Within r2SCAN on r2SCAN+rVV10 geometries, the reaction Si-O + HCl → Si-Cl + H-O of one molecule with one Si-O bond in densified non-crystalline SiO$_2$ (mean over 3 typical bonds) (remark: barely checked against measurements; the glass is a bond-switching model; probably about 0.2 eV too low, to judge by coupled cluster on molecules; at some sites the attacked bond doesn't fully break) is found to have a transition-state energy (relative to the free gas and the empty glass) of 2.68 eV and an activation barrier (from the molecule's lowest state beside the bond) of 1.21 eV. Within DD-PBE0 on HSE06 geometries, the As–Be complex (AsN–BeGa) in α-GaN (charge 0, spin 1/2, about Cs symmetry, nucleus: N with 1 Be at 1.73 Å and 3 Ga at 1.94 to 1.98 Å, 3.02 Å from the atom with the most spin) is found to have an isotropic ¹⁴N hyperfine coupling a of 10.2 MHz, an axial ¹⁴N hyperfine coupling b (A∥ = a + 2b) of 3.73 MHz and a net spin on the atom (in its Voronoi cell) of 0.071 electrons. cubic diamond (Fd-3m) with 3.12% substitution of C by As (dopant density 5.5×10²¹ cm⁻³) (periodic array of neutral dopants, at the undoped r2SCAN lattice, no spin-orbit coupling) was studied in TASK on r2SCAN geometries (remark: the same calculation in HSE06 missed its lab check), where its optical effective mass of the electrons equals 0.456 m_e and its unscreened plasma energy equals 4.09 eV. Within r2SCAN+rVV10//rev-vdW-DF2, the reaction HCN* → CN* + H* on Al-terminated NiAl(100) (remark: the same calculation in rev-vdW-DF2 missed its lab check) is found to have an activation barrier from the adsorbed reactant of 1.15 eV and an energy of the transition state relative to the gas-phase reactant of -1.41 eV. Ti on S's site in free-standing monolayer 1T-HfS2 was studied in rev-vdW-DF2 (remark: depends on the cell's size; the same atoms are lower as another defect; a lower bound, as the guest's own compounds aren't counted; not checked against measurements), where its formation energy when neutral (Hf-rich, with Ti from hcp Ti) equals 2.15 eV and its formation energy when neutral (S-rich, with Ti from hcp Ti) equals 4.51 eV. Within DD-PBE0 on HSE06 geometries, a substitutional Cu impurity (CuGe) in diamond-cubic Ge (at the measured lattice, charge -1, spin 1, about C3v symmetry, nucleus: Ge with 4 Ge at 2.45 to 2.46 Å, 6.15 Å from the atom with the most spin, mean of 6 alike) (remark: the ground state is unsure; probably depends on the cell's size; sensitive to the k-mesh; the isotropic part lacks core polarization) is found to have an isotropic ⁷³Ge hyperfine coupling a of -2.30 MHz and an axial ⁷³Ge hyperfine coupling b (A∥ = a + 2b) of -0.96 MHz. layered hexagonal (held flat) ZnS with Cd on 25% of the cation sites (stress-free, one quasi-random Zn36Cd12S48 cell) was studied in HSE06 on r2SCAN+rVV10 geometries (remark: not checked against measurements), where its highest filled level relative to the wurtzite phase's (aligned at the anions) equals 0.01 eV and its lowest empty level relative to the wurtzite phase's (aligned at the anions) equals -0.54 eV. Within binary-encounter-Bethe (BEB) theory on G0W0 levels//ωB97X-D3(BJ), gaseous Ti(NCO)(NMe2)3 (name: tris(dimethylamido)(isocyanato)titanium) (remark: not checked against measurements) is found to have an electron-impact ionization rate coefficient (Maxwellian electrons, kT = 2 eV) of 1.1e-15 m³/s, an electron-impact ionization rate coefficient (Maxwellian electrons, kT = 3 eV) of 7.6e-15 m³/s, an electron-impact ionization rate coefficient (Maxwellian electrons, kT = 5 eV) of 4.6e-14 m³/s and an electron-impact ionization rate coefficient (Maxwellian electrons, kT = 10 eV) of 2.4e-13 m³/s.